DFT results

MgBi2HfO6 (R3, no. 146) by PBEsol => compression modulus 102 GPa
LuH2Se2Cl (P21/m) by PBEsol => compression modulus 19 GPa
ZrNi3B (Pm-3m) by MACE-MPA-0 (machine-learned potential) => compression modulus 164 GPa
GaAl2As3 (C222, no. 21) by GFN1-xTB (tight binding) => compression modulus 63 GPa
BaPtZn2 (R-3m) by PBEsol => compression modulus 62 GPa
Ba2Ag2SO3 (Fmmm) by PBEsol => compression modulus 78 GPa
LaY4LiS8 (I-4) by MACE-MPA-0 (machine-learned potential) => compression modulus 75 GPa
HfVB4 (Pmmm), 1 + 1 superlattice by PBEsol => compression modulus 271 GPa
Ti3Zn2Si (P4/mmm, no. 123) by HSE06 => compression modulus 122 GPa
Au6BSn2 (Fm-3m, no. 225) by GAM => compression modulus 79 GPa
BeCdSn2As4 (I-4) by PET-OMat-S+D3(BJ) (machine-learned potential) => compression modulus 59 GPa
MgLaCuP2 (P3m1, no. 156) by PBEsol => compression modulus 83 GPa
Be3HgS3Se (P3m1, no. 156) by SevenNet-0+D3(BJ) (machine-learned potential) => compression modulus 67 GPa
CaV2Ga4 (I4/mmm) by PBEsol => compression modulus 112 GPa
Ta2NbPd6Al3 (Cmmm) by PBEsol => compression modulus 199 GPa
CsLaSeTe (R3m, no. 160) by PBEsol => compression modulus 30 GPa
AlVO4 (F-43m) by PBEsol => compression modulus 100 GPa
SrCa3S4 (R-3m, no. 166) by SevenNet-0 (machine-learned potential) => compression modulus 56 GPa
MgSc3O (Pm-3m) by LDA => compression modulus 99 GPa
Sr2RuRhSi2 (P-4m2, no. 115) by PBEsol => compression modulus 37 GPa
NiPtH6 (R-3, no. 148) by PBEsol => compression modulus 50 GPa
Ca3IrC4 (C2/m, no. 12) by MACE-MPA-0 (machine-learned potential) => compression modulus 77 GPa
Ti3In5 (Pmmm, no. 47) by MACE-MPA-0 (machine-learned potential) => compression modulus 83 GPa
SrAlGaS4 (I222, no. 23) by PBEsol => compression modulus 39 GPa